compound & space group & system & functional & remark & result & experimental value \\
\hline
potassium thallium tantalum selenide (KTl2TaSe4) & No. 121 & point defect V_Se^{0}, 32-atom cell, from the pure elements & r2SCAN & - & defect formation energy 4.1 eV & - \\
Co-Cu-Al compound Co3CuAl2 & No. 99 & point defect V_Al^{0} (next to 4 Al, 9 Co and 1 Cu), 24-atom cell & MS0 & - & density of states within about 0.4 eV of the Fermi level 0.468 states/eV per atom; spin polarisation near the Fermi level -27.51 %; net spin moment of the cell 18.26 μB; largest spin moment on one atom 1.640 μB & - \\
iridium nitride (IrN2) & No. 14 & - & HSE06 & - & calculated smallest direct gap 1.715 eV & - \\
calcium tin telluride (CaSn2Te3) & No. 164 & (11-20) facet, 4.5 Å film & HISS & doubtful: it includes the strain energy of another functional's geometry & surface energy 0.2 J/m² & - \\
ordered In0.5Al0.5P0.25Sb0.75 (010) & No. 8 & 8.7 Å film & PBEsol & - & surface energy 0.5 J/m² & - \\
ordered Ga0.4Al0.6P (100) & No. 5 & 17.3 Å film & PBEsol+D3(BJ) & - & calculated band gap 0.6 eV & - \\
Cd2HgTe3 & Pmn21 & (100) surface, 4.6 Å film & HISS & - & calculated smallest direct gap 2.689 eV & - \\
Ag-Zn compound AgZn4 & No. 139 & point defect V_Ag^{0}, 25-atom cell, Ag-rich & r2SCAN & - & defect formation energy 0.4 eV & - \\
Ca-Rh-Pd compound Ca5RhPd4 & No. 123 & - & SevenNet-l3i5 (machine-learned potential) & without LO-TO splitting & top optical phonon 211 cm⁻¹ & - \\
copper aluminum bromide (CuAlBr4) & No. 5 & - & PBEsol & - & lattice constant a 8.118 Å; lattice constant b 10.43 Å; lattice constant c 5.741 Å; density 3.963 g/cm³; mean distance to the nearest neighbour 2.342 Å; mean distance from Al to its 4 nearest neighbours 2.326 Å & - \\
Mo2VSnS8 & P3m1 & In substituting for Mo (site 1 of 2), 1 in 6 & r²SCAN+rVV10 & - & substitution energy 3.9 eV & - \\
Ti2MnRh2CuGa2 & No. 115 & point defect V_Cu^{0}, 32-atom cell, from the pure elements & r²SCAN+rVV10 & - & defect formation energy 0.4 eV & - \\
Sr4CaCdP2Bi2 & No. 123 & - & PBEsol & - & density 4.886 g/cm³; mean distance to the nearest neighbour 2.906 Å; lattice constant a 5.747 Å; lattice constant c 10.11 Å; mean distance from P to its 6 nearest neighbours 2.760 Å & - \\
RbIBr2 & No. 12 & - & r2SCAN & - & volume 38 Å³ per atom & - \\
Y-Fe-Sn compound YFe4Sn6 & - & (001) film, about 9 Å thick (on the ordered crystal's own axes) & PBEsol & - & work function 4.6 eV & - \\
chromium palladium arsenide (CrPdAs) & No. 62 & (010) facet, 3.8 Å film & mBEEF & - & density of states within about 0.2 eV of the Fermi level 0.538 states/eV per atom; spin polarisation near the Fermi level 9.81 %; largest spin moment on one atom 3.830 μB & - \\
kesterite Cu2ZnSnS4 & - & point defect As_Zn, 1 in 4 & r2SCAN & - & lattice constant a 5.452 Å; lattice constant c 10.94 Å; mean distance from the doped site to its 4 nearest neighbours 2.507 Å; change in volume per atom 2.546 % & - \\
LuSeO3F (010) & No. 11 & 3.4 Å film & r2SCAN & - & surface energy 0.6 J/m² & - \\
Ti2AlC MAX phase & No. 194 & point defect Sb_Al, 1 in 8 & r²SCAN+SOC & - & substitution energy -0.5 eV & - \\
sodium lithium thallium chloride (Na2LiTlCl6) & No. 146 & point defect V_Na^{0} (site 2 of 2), 40-atom cell & r2SCAN & - & net spin moment of the cell 1 μB; largest spin moment on one atom 0.064 μB & - \\
Ca6Mg2O & Fm-3m & (111) surface, 5.8 Å film & HSE06 & doubtful & density of states within about 0.2 eV of the Fermi level 0.752 states/eV per atom & - \\
lanthanum rhodium carbide (LaRhC2) & No. 76 & point defect V_La^{0}, 32-atom cell, from the pure elements & r2SCAN & - & defect formation energy 5.5 eV & - \\
2H-Ag (10-11) & - & 8.8 Å film & SCC-DFTB (tight binding) & - & surface energy 1.1 J/m² & Ag (Fm-3m): mean surface energy 1.14 J/m² (crystal-vapour) \\
Ca-Mg-In compound Ca3Mg3In8 & No. 12 & point defect V_Mg^{0} (next to 6 In and 2 Mg), 28-atom cell, from the pure elements & PBEsol & - & defect formation energy 0.5 eV & - \\
fluorite-type PtAl2 (311) & - & 7.1 Å film & BEEF-vdW & doubtful: it includes the strain energy of another functional's geometry & surface energy 1.7 J/m² & - \\
NbRh8 & I4/mmm & (001) surface, 3.8 Å film & r2SCAN & - & calculated band gap 0.0 eV & - \\
Cs2InBr3Cl2 & Cm & - & r2SCAN & - & shear modulus (Hill average) 4.13 GPa; Young's modulus (Hill average) 10.89 GPa; energy of mixing from Cs2InCl5 and Cs2InBr5 in the I4mm structure 2.504 meV/atom; Poisson's ratio (Hill average) 0.319; longitudinal speed of sound in a polycrystal 2.074 km/s; transverse speed of sound in a polycrystal 1.069 km/s & - \\
titanium aluminum antimonide (Ti5AlSb2) & No. 140 & (101) facet, 4.6 Å film & HISS & - & work function 4.1 eV & - \\
Bi2Sb2Te3 & No. 166 & point defect Te_Sb^{0}, 28-atom cell, from the pure elements & r²SCAN+D4+SOC & doubtful: it includes the strain energy of another functional's geometry & defect formation energy 0.8 eV & - \\
PuCo2Si2 & Fmmm & Pt substituting for Co, 1 in 12 & MACE-MPA-0 (machine-learned potential) & - & substitution energy -0.8 eV & - \\
scandium niobium silicide (ScNb2Si2) & No. 127 & point defect Nb_Sc^{0}, 30-atom cell & r2SCAN & - & mean outward shift of the defect site's first shell of neighbours 0.006 Å; largest shift of a host atom 0.037 Å & - \\
Cs2TlVSe4 & I-42m & - & MACE-MPA-0 (machine-learned potential) & - & energy of formation -0.9 eV per atom & - \\